First-principles data

BaOsGeO6 (P312) by rSCAN (remark: doubtful: it includes the strain energy of another functional's geometry) -> heat of formation -1.9 eV/atom